Simulation summary

Q: What does r2SCAN+rVV10 give for the band of the bend of OH bonded to Si (mixed with the Si-O stretch of OH bonded to Si; motion of the slab's own bonds; the higher in wavenumber of 2 such; one mode per cell) at the reacting site after the step Mg-O-H* + HfCl4 → Mg-O-HfCl3* + HCl (earlier: MgCp2 binds at O-H and loses Cp as CpH, then H2O replaces the grafted group's Cp with OH, releasing CpH) on hydroxylated (101) face of α-cristobalite SiO<sub>2</sub> with 4.9 OH nm⁻² present as single silanols (1.6 nm² surface cell) (remark: the product may have lower forms)?
A: The weight of the assigned motion in the band is 41 %.

Q: What does r2SCAN+rVV10 give for the band of the rock of CH3 bonded to Mo and Si (the 2nd highest in wavenumber of 3 such; 2 modes per cell) at the reacting site after the step SiMe3(NMe2) → SiMe3* + NMe2* on uncovered (110) face of molybdenum (1.1 nm² surface cell) (remark: the product may have lower forms)?
A: The weight of the assigned motion in the band is 76 %.

Task: estimate the r2SCAN+rVV10 result for the band of the symmetric Hf-N stretch of N bonded to two C and Hf (mixed with the rock of CH3 bonded to N; symmetric N-C stretch of CH3 bonded to N; one mode per cell) at the reacting site after the step O-H* + Hf(NMe2)4 → O-Hf(NMe2)3* + HNMe2 on β-Si3N4(0001) with 6.0 OH and 6.0 NH per nm² (1.5 nm² cell) (remark: the product may have lower forms; less sure, as it couples to atoms that were held).
Answer: weight of the assigned motion in the band 44 %

Task: estimate the r2SCAN+rVV10 result for the band of the rock of CH3 bonded to C (mixed with the rock of CH2 bonded to C and N; the lower in wavenumber of 2 such; one mode per cell) at the reacting site after the step O-H* + Hf(NEtMe)4 → O-Hf(NEtMe)3* + HNEtMe on Ge(100)-(2×1):H,OH (one of each per dimer, OH at the same end of every dimer in a row) (1.3 nm² surface cell) (remark: the product may have lower forms).
Answer: weight of the assigned motion in the band 45 %

Q: What does r2SCAN+rVV10 give for the band of the bend of OH bonded to two Al (mixed with the rock of CH3 bonded to Al; the 4th highest in wavenumber of 4 such; one mode per cell) at the reacting site after the step O-SiMe3* + AlMe3 → O-AlMe2* + SiMe4 (earlier: SiMe3(NMe2) binds at O-H and loses NMe2 as HNMe2) on hydroxyl-terminated α-Al<sub>2</sub>O<sub>3</sub>(0001) (15.3 μ-OH/nm²) (1.4 nm² surface cell) (remark: the product may have lower forms; less sure, as it couples to atoms that were held)?
A: The weight of the assigned motion in the band is 24 %.

Q: What does r2SCAN+rVV10 give for the band of the rock of CH3 bonded to Si (mixed with the rock of CH3 bonded to Ru and Si; the higher in wavenumber of 2 such; one mode per cell) at the reacting site before the step SiMe3* → SiMe2* + Me* (earlier: SiMe3(NMe2) dissociates at its bond to NMe2) on uncovered (0001) face of ruthenium (1.0 nm² surface cell)?
A: The weight of the assigned motion in the band is 63 %.